First-principles data

We ran revPBE+D3(BJ) on the (001) facet of germanium-I (4.3 Å film, hydrogen-capped) (remark: doubtful: it includes the strain energy of another functional's geometry) and found that its surface energy referenced to the bulk and molecular H₂ is 0.937 J/m2.

We ran PBEsol+D3 on the (110) facet of 3C-silicon carbide [F4̄3m] (15.5 Å film, hydrogen-capped) (remark: doubtful: it includes the strain energy of another functional's geometry) and found that its surface energy referenced to the bulk and molecular H₂ is 0.038 J/m2.

We ran r2SCAN on the (001) facet of diamond cubic silicon (10.9 Å film, hydrogen-capped) (remark: doubtful: it includes the strain energy of another functional's geometry) and found that its surface energy referenced to the bulk and molecular H₂ is 0.524 J/m2.

When the (001) facet of ordered Si₀.₅Ge₀.₅ [Pnma] (10.3 Å film, hydrogen-capped) is calculated with MACE-MPA-0 (machine-learned potential), the surface energy referenced to the bulk and molecular H₂ is 0.120 J/m2.